[hybrid DFT (HSE06)] O interstitial defect in the vicinity of the monoclinic HfO2(001)/a-SiO2 interface, 5.4 Å deep in the amorphous SiO2 measured from interface #2, number of Si bonds 2 for charge 0 e and 2 for charge -2 e (remark: one site in one model; the defect moves or rebonds away from this site): total spin moment in charge state -1 = 1 μB, nearest-neighbour distance of the O atom (O–Si), q = -1 = 1.604 Å, partial charge of the oxygen atom from intrinsic atomic orbitals, charge state -1 = -0.92 e, Hirshfeld spin population of the most spin-polarized atom, O, charge state -1 = 0.47 μB
[r²SCAN+rVV10] one Se atom on freestanding h-BN monolayer with a 4-atom nanopore (one N and its 3 nearest neighbours missing), saddle-point configuration for penetration (remark: bonds of the sheet break open; the top is no saddle, but the path's highest minimum): total m_spin = 0.00 μB, size of the largest atomic magnetic moment antiparallel to the main moment, integrated over its PAW sphere = 0.54 μB, largest local magnetic moment (magnitude, within the PAW sphere) = 0.55 μB
[hybrid DFT (HSE06)] Ge on Ga's site with added H near the interface of Al2O3 on cation-terminated In0.5Ga0.5As(001), d = 3.6 Å into In0.5Ga0.5As, measured from interface 1 (Al2O3 on the upper, cation-terminated (001) face of In0.5Ga0.5As) (remark: one site in one model): total spin moment in charge state 0 = 0.00 μB
[hybrid DFT (HSE06)] an O vacancy with added H near the interface of amorphous HfO2 on amorphous InGaZnO4, 0.8 Å into the amorphous InGaZnO4 from interface 1 (remark: one site in one model; the passivant doesn't stay bonded at the defect): total spin moment in charge state +1 = 0.00 μB, nearest-neighbour distance of the H atom (H–O), q = +1 = 0.972 Å, partial charge of the hydrogen atom from intrinsic atomic orbitals, charge state +1 = 0.38 e
[hybrid DFT (HSE06)] Zn_Hf near the a-HfO2/a-InGa3Zn2O8 interface, z = 1.7 Å into a-HfO2 (z = 0 at interface 1), bonding neighbors: 6 O (remark: one site in one model): total spin moment in charge state 0 = 0.00 μB, nearest-neighbour distance of the Zn atom (Zn–O), q = 0 = 1.977 Å, partial charge of the zinc atom from intrinsic atomic orbitals, charge state 0 = 1.51 e
[HSE06+D3(BJ)] S on O's site near the interface of amorphous HfO2 on monolayer WS2, 3.0 Å into the amorphous HfO2 from interface 1, at a site bonded to 3 Hf (remark: one site in one model): total spin moment in charge state +3 = 1 μB, nearest-neighbour distance of the S atom (S–O), q = +3 = 1.554 Å, partial charge of the sulfur atom from intrinsic atomic orbitals, charge state +3 = 0.55 e, Hirshfeld spin population of the most spin-polarized atom, S, charge state +3 = 0.58 μB
[hybrid DFT (HSE06)] In vacancy with 3 added H atoms near the amorphous HfO2/amorphous In2O3 interface, d_int = 3.0 Å (in a-In2O3, from interface #1) (remark: one site in one model): total spin moment in charge state +2 = 0.00 μB
[hybrid DFT (HSE06)] a Si dangling bond (backed by three C) with added Cl near the interface of Al2O3 on 4H-SiC(0001), 0.9 Å into the 4H-SiC from interface 1, the Si face, (0001), of 4H-SiC against Al2O3 (remark: one site in one model): total spin moment in charge state 0 = 0.00 μB, nearest-neighbour distance of the Cl atom (Cl–Si), q = 0 = 2.020 Å, partial charge of the chlorine atom from intrinsic atomic orbitals, charge state 0 = -0.11 e
[rev-vdW-DF2 on r²SCAN+rVV10 geometries] one B atom on free-standing monolayer 1H-MoS2 with O in place of one S of the upper face, at the transition state for passing through (remark: bonds of the sheet break open): total m_spin = 1 μB
[hybrid DFT (HSE06)] Al_In near the a-Al2O3/a-In3GaZn2O8 interface, z = 0.1 Å into a-Al2O3 (z = 0 at interface 1), bonding neighbors: 5 O (remark: one site in one model): total spin moment in charge state 0 = 0.00 μB, nearest-neighbour distance of the Al atom (Al–O), q = 0 = 1.815 Å, partial charge of the aluminum atom from intrinsic atomic orbitals, charge state 0 = 1.24 e
[hybrid DFT (HSE06)] Al vacancy near the heterointerface of Al0.25Ga0.75N grown pseudomorphically on GaN(0001), GaN (000-1) N-face against Al0.25Ga0.75N, interface 2, 1.0 Å into Al0.25Ga0.75N, site bonded to 4 N (remark: one site in one model): total spin moment in charge state 0 = 3 μB, shortest distance between N atoms on opposite sides of the vacancy, charge state 0 = 3.46 Å, Hirshfeld spin population of the most spin-polarized atom, N, charge state 0 = 0.63 μB
[hybrid DFT (HSE06)] Zn on Hf's site near the interface of amorphous HfO2 on amorphous InGaZn4O7, 1.1 Å into the amorphous HfO2 from interface 2, at a site bonded to 6 O (remark: one site in one model): total spin moment in charge state 0 = 0.00 μB, nearest-neighbour distance of the Zn atom (Zn–O), q = 0 = 1.925 Å, partial charge of the zinc atom from intrinsic atomic orbitals, charge state 0 = 1.51 e